When the Ga_i–Ca_Ga pair in β-Ga2O3 [C2/m] (charge +2, on the Ga site with 4 O at 1.84 to 1.87 Å and the Ga site with 6 O at 1.94 to 2.07 Å, atom: Ga with 4 O at 1.77 to 1.89 Å, part of the defect) is calculated with PBEsol ΔSCF on r2SCAN geometries (remark: such values missed their lab check, which had only other elements), the Ga 2p BE shift referenced to the mean over Ga sites in the pristine host is 1.20 eV.